titanium mononitride [Immm], neutral interstitial O atom (O_{i}), +1% biaxial strain in the (110) plane, 32-atom supercell; LDA; density of states N(E) averaged over approximately EF ± 0.4 eV: 0.417 states/eV per atom
GeO8Ti3 [Pm]; PBEsol; a-axis length: 5.822 Å; lattice parameter b: 3.726 Å; c-axis length: 8.830 Å
CSi7 [P-4m2], neutral Si-on-C antisite, 32-atom cell; r2SCAN; mean radial displacement of the defect's first coordination shell (positive outward): 0.280 Å; largest atomic shift in the host crystal: 0.280 Å
N2TaV [Pmm2]; PBE; a-axis length: 2.791 Å; lattice parameter b: 2.872 Å; c-axis length: 4.927 Å; density ρ: 10.92 g cm⁻³; average nearest-neighbour interatomic distance: 2.148 Å; mean N–neighbor distance (6 nearest neighbors): 2.162 Å
Ge4HfSi4V3 [C222]; LAK; theoretical bandgap energy: 0.0 eV
Cu2HfSc [P4/mmm]; PBEsol; density of states N(E) averaged over approximately EF ± 0.2 eV: 1.110 states/eV per atom
3R-molybdenum(IV) selenide [R3m], freestanding sheet, 4L; rVV10 (remark: doubtful); conduction band minimum below the vacuum level: 4.3 eV
AgAl5Ta2 [P4/mmm], substitutional Ga on the Al site (Ga_{Al}) (next to 2 Ag, 6 Al and 4 Ta), substituted fraction x = 1/20; revPBE; density of states N(E) averaged over approximately EF ± 0.4 eV: 0.504 states/eV per atom
HgS [P63mc], (10-10) surface, 7.2 Å film; LDA; ionization energy: 5.1 eV [observed: HgS (phase not stated): ionisation energy = 5.9 eV (photoelectric threshold)]
Ba2NbO6Zr [P4/mmm], neutral Ba vacancy defect (Vac_{Ba}), pure-element reservoirs, 30-atom supercell; PW91 (remark: doubtful: it includes the strain energy of another functional's geometry); formation enthalpy: 3.0 eV
zinc(II) selenide [P4/nmm], freestanding sheet, layer count 1; PBE+D3(BJ); theoretical bandgap energy: 2.3 eV [observed: bulk ZnSe (phase not stated): band gap = 2.8 eV (77 K)]
InO8ScTa2 [Cm]; MACE-MPA-0 (machine-learned potential); cell volume per atom: 13 Å^3/atom
Al3GaN4 [Pm-3m], neutral native N interstitial (N_{i}), pure-element reservoirs, 32-atom supercell; PBEsol; formation enthalpy: 4.8 eV
TaNi2, (110) film, about 11 Å thick, with Fe for the outermost Ni; PBE; density of states N(E) averaged over approximately EF ± 0.2 eV: 0.904 states/eV per atom; spin polarization P close to the Fermi level: -35.20 %; maximum site-projected spin moment: 2.007 Bohr magnetons
2H-molybdenum(IV) sulfide, substitutional P on the S site (P_{S}), biaxial ε∥ = +0.75% on (0001), doping level 1/16; PBE+D3(BJ); a-axis length: 3.173 Å; c-axis length: 11.84 Å; average nearest-neighbor distance at the 3-coordinate dopant site: 2.412 Å; ΔV_atom/V_atom: -1.803 %
AuBiTe4 (100) surface [P2/m], slab thickness = 17.6 Å; PBEsol; density of states N(E) averaged over approximately EF ± 0.2 eV: 0.369 states/eV per atom